Calculated properties

1. La4RhAg2In (R-3m), +2% (0001) biaxial strain: r2SCAN meta-GGA length of lattice vector a 5.497 Å, c-axis lattice parameter 25.45 Å, crystallographic density D_x 7.399 g/cm³, mean NN distance 3.097 Å, shortest Ag nearest-neighbour distance 3.191 Å, longest Ag–X distance (X = first-shell neighbor) 4.023 Å
2. ordered Sc0.375Ga0.25Al0.375N (Cmm2): PET-OMAD-S (machine-learned potential) polycrystalline shear modulus in the Voigt-Reuss-Hill approximation 67.04 GPa, E_VRH 177.7 GPa, ν_H 0.325, longitudinal sound velocity v_l (polycrystalline) 8.008 km/s, shear sound speed (polycrystalline) 4.077 km/s, θ_D^el 593.7 K